With DFT (r2SCAN), we obtain for an O atom (neighbours Ga at 1.93 Å (which has 5 O), Zn at 1.93 Å (4 O), In at 2.13 Å (5 O); 3.11 Å from the defect) at an O vacancy holding two H (charge 0; as two H on metals; the missing O was bonded to 4 In; nearest metals In at 2.1 Å, In at 2.2 Å, In at 2.6 Å, In at 2.6 Å and In at 3.3 Å) in amorphous In-Ga-Zn-O (In:Ga:Zn = 4:2:3) (remark: not checked against measurements; a learned potential made the glass; with the core hole its sign may differ) an initial-state ΔBE(O 1s) vs. the O mean in the defect-free film of -0.52 eV and an initial-state O 1s core-level binding energy shift relative to the same atom in the defect-free structure of -0.38 eV. Calculations on the etch step *Sr + *OH + HF(g) + H2O(g) → *Sr-F + H2O(g) + H2O(g) (HF turning OH into H2O, with H2O as the proton's relay, with its F going to Sr) on hydroxylated tetragonal SrTiO3(001), SrO-ended, with 3.3 OH that bridge two Sr and 3.3 lattice OH per nm² (1.21 nm² cell) with HSE06-D3(BJ)//r2SCAN+rVV10 (remark: not checked against measurements; a higher saddle may lie on the way; the saddle covers only a later part of the step; the saddle may be that of another motion; the surface is metastable, as it has a lower form) yield an ETS − EIS of 0.05 eV, a transition-state energy relative to the separated reactants of -2.30 eV and an overall barrier including desorption (largest rise from any state to a later one) of 1.61 eV. Calculations on RhSi growth on the Si-terminated (011) surface of MnP-type RhSi (lattice parameters b < a < c) by thermal ALD with RhCl₃ first and Si₂H₆ second (doses: 10 Pa for 2 s then 100 Pa for 10 s, with 5 s purges) with a mean-field microkinetic model on optB88-vdW//rev-vdW-DF2 (worse than guessing on published processes) (remark: this model missed its lab check; growth from the precursor alone may be false; some by-products' volatility is assumed; saturation is unsure, as dense layers rebuild the surface; self-limited growth, off the film's composition) yield a net areal density of Rh atoms added per cycle at 100 °C of 2.8 atoms/nm² and a net areal density of Si atoms added per cycle at 100 °C of 0.26 atoms/nm². With harmonic transition-state theory on rev-vdW-DF2, we obtain for the reaction Si2H6* + F* → SiH3SiH2* + HF* on Si-terminated hexagonal MoSi2(10-11) (remark: this method missed its lab check on barriers; a bond is so stretched that an adsorbate may be little more than its pieces) a log₁₀(k_−1/s⁻¹), reverse step, per site with θ = 1 for each reacting adsorbate, T = 300 °C of 2.1. With HSE06 on r2SCAN geometries, we obtain for an In atom (bonded to 5 O at 2.04 to 2.31 Å) in a-InGaZnO₄ obtained at a quenching rate of 3 K ps⁻¹ (defect-free, quenched sample 7) (remark: such values missed their lab check, which had only other elements; a learned potential made the glass) a C_Q (e²qQ/h) of ¹¹⁵In of 308 MHz. With rev-vdW-DF2, we obtain for the surface step IrO(acac)* → IrO* + acac* on the Ir(111) surface (acac: acetylacetonate) (remark: DFT didn't follow the whole path; the saddle is mainly another motion than the bond's breaking) a breaking Ir-O bond distance at the TS of 2.07 Å, a magnitude of the imaginary vibrational wavenumber at the saddle point, slab kept rigid of 140 cm⁻¹, a net QTAIM charge on the adsorbate in the transition state of -0.30 e and a ΔE_ZPE‡ for the forward reaction of -0.06 eV. Calculations on the reaction OH* + Si(nBu)(OH)3 → C4H11O3Si* + H2O (Si(nBu)(OH)3 = butyltrihydroxysilane) on methylated amorphous SiO2 (a model of SiOCH), with 2.8 Si-CH3 and 1.4 OH per nm² (1.45 nm² cell) with rev-vdW-DF2//r2SCAN+rVV10 (remark: r2SCAN+rVV10 missed its lab check on barriers; one patch of a glass that a learned potential made; the slab may have a lower form) yield an activation energy from the adsorbed state of 1.46 eV and a transition-state energy relative to the separated reactants of 0.41 eV. With PBEsol on rescaled r2SCAN geometries, we obtain for an isolated [110] wire in vacuum, 0.49 nm in diameter, of IrAl (space group Pm-3m, No. 221) (6 atoms per repeat, as Al3Ir3, 300 K, current along the wire) (remark: not checked against measurements; functionals differ widely on its moments; its moments gain little, and may vanish with more k-points) a ballistic quantum conductance at ΔEF = -0.2 eV of 1.78 G₀, a ballistic quantum conductance at ΔEF = -0.1 eV of 2.07 G₀, a ballistic quantum conductance at ΔEF = +0.1 eV of 2.88 G₀ and a ballistic quantum conductance at ΔEF = +0.2 eV of 2.98 G₀.